{"compound": "gas-phase reaction BiH2(OEt) → BiH3 + MeCHO", "method": "PBE0-D3(BJ)", "remark": "not checked against measurements", "ΔH^‡(298 K), single step [kJ/mol]": 190.7, "entropy change from reactants to transition state at 298 K and 1 bar, one step [J/(mol K)]": 0}
{"compound": "gas-phase reaction Zr(NMe2)3(OtBu) → Zr(NMe2)3(OH) + Me2C=CH2", "method": "ωB97M(2)//PBE0-D3(BJ)", "remark": "not checked against measurements", "ΔH^‡(298 K), single step [kJ/mol]": 257.6}
{"compound": "gas-phase reaction CH2CHCHCCCH2 → CH2CHCCCCH + H2", "method": "ωB97M(2)//PBE0-D3(BJ)", "remark": "the same calculation in ωB97M-V missed its lab check on main-group barriers", "ΔH‡_298 (single step) [kJ/mol]": 341.6}
{"compound": "gas-phase reaction MnCp2 + HF → MnCpF + CpH", "method": "PBE0-D3(BJ)", "remark": "not checked against measurements; a ground state's spin is unsure; the reactants first form a complex; the barrier from the reactants' complex may be much higher", "enthalpy of activation, ΔH‡, at T = 298 K for a single step, with separated reactants as the zero of enthalpy [kJ/mol]": -14.0, "activation entropy at 298 K and 1 bar for a single step, relative to separated reactants [J/(mol K)]": -153}
{"compound": "gas-phase reaction AsH2(NHMe) → AsH3 + HN=CH2", "method": "r2SCAN-D4//PBE0-D3(BJ)", "remark": "not checked against measurements", "ΔH^‡(298 K), single step [kJ/mol]": 242.0}
{"compound": "gas-phase reaction HfI4 + SiCl(OSiH3)3 → HfClI3 + SiI(OSiH3)3", "system": "second reactant: a molecular model of a chloride; surface modeled: silica", "method": "r2SCAN-D4//ωB97X-D3(BJ)", "remark": "not checked against measurements; another of the model's groups binds in the highest saddle, which may lie too low", "activation enthalpy ΔH‡ at 298 K for the singlet pathway from isolated reactants [kJ/mol]": 75.0}
{"compound": "the gas-phase oxygen transfer MoO2Cl2 + CO → MoOCl2 + CO2", "method": "r2SCAN-D4//ωB97X-D3(BJ)", "remark": "the same calculation in ωB97M-V missed its lab check on activation energies", "activation enthalpy ΔH‡ at 298 K for the singlet pathway from isolated reactants [kJ/mol]": 91.7}
{"compound": "gas-phase reaction AlH2(iPr) → AlH + C3H8", "method": "CCSD(T)//PBE0-D3(BJ)", "remark": "not checked against measurements", "ΔH^‡(298 K), single step [kJ/mol]": 231.6}
{"compound": "gas-phase reaction MoH2Cp2 + SiH3NHSiH3 → MoH(N(SiH3)2)Cp2 + H2", "system": "second reactant: a molecular model of an imide bridge; surface modeled: silicon nitride", "method": "ωB97M-V//ωB97X-D3(BJ)", "remark": "not checked against measurements", "activation enthalpy ΔH‡ at 298 K for the singlet pathway from isolated reactants [kJ/mol]": 224.1}
{"compound": "gas-phase reaction InCl2(OEt) → InCl2(OH) + C2H4", "method": "CCSD(T)//PBE0-D3(BJ)", "remark": "not checked against measurements", "ΔH^‡(298 K), single step [kJ/mol]": 250.7}
{"compound": "gas-phase reaction InCl2(NHiPr) → InCl2(NH2) + propene", "method": "CCSD(T)//PBE0-D3(BJ)", "remark": "not checked against measurements", "ΔH^‡(298 K), single step [kJ/mol]": 262.3}
{"compound": "gas-phase reaction SiMe3(OMe) → SiHMe3 + HCHO", "method": "ωB97M-V//PBE0-D3(BJ)", "remark": "not checked against measurements", "ΔH^‡(298 K), single step [kJ/mol]": 311.8, "ΔG^‡ for one step at 298 K, 1 bar [kJ/mol]": 316, "ΔG^‡ for one step at 500 K, 1 bar [kJ/mol]": 318, "ΔG^‡ for one step at 700 K, 1 bar [kJ/mol]": 321}